DFT results

Crystal & Symmetry & Case & Functional & Result \\
\hline
Ni6InSb & P-6m2 & - & DFT (PBEsol) & N(E) within ~0.2 eV of E$_F$ 0.691 states/eV per atom \\
Ni$_3$RuSi$_8$ & Pm$\bar{3}$m & +1.6% biaxial strain parallel to (001) & DFT (PBEsol) & cell volume per atom 13.6 Å^3/atom \\